formula; space group; case; method; remark; result
4H-carborundum; P6_3mc; aluminum–carbon complex (Al_Si–C_i), 4H polytype, charge +3, Cs symmetry, atom: the defect's Al, with 5 C and 2 Si as neighbours; r²SCAN; further local modes may be missing; "on-site force constant (stiffest axis, with all other atoms held) 33.2 eV/Å²; on-site force constant (middle axis, with all other atoms held) 20.6 eV/Å²; on-site force constant (softest axis, with all other atoms held) 10.7 eV/Å²"
w-aluminium nitride; -; lithium–hydrogen complex (Li_Al–H_i), charge +1, Cs symmetry, atom: the defect's H, with 1 N and 1 Li as neighbours; r²SCAN; the ground state's spin is unsure; "on-site force constant (stiffest axis, with all other atoms held) 42.1 eV/Å²; on-site force constant (middle axis, with all other atoms held) 2.05 eV/Å²; on-site force constant (softest axis, with all other atoms held) 1.99 eV/Å²; harmonic zero-point energy with H less that with D 85 meV"
hafnium zirconate; Pc; lanthanum–hydrogen complex (La_Zr–H_i), polar orthorhombic phase, Hf and Zr in alternate (001) planes, charge 0, C1 symmetry, atom: the defect's H, with 1 O, 1 Hf, 1 Zr and 1 La as neighbours; r²SCAN; -; "on-site force constant (stiffest axis, with all other atoms held) 45.1 eV/Å²; on-site force constant (middle axis, with all other atoms held) 3.09 eV/Å²; on-site force constant (softest axis, with all other atoms held) 1.59 eV/Å²; harmonic zero-point energy with H less that with D 89 meV"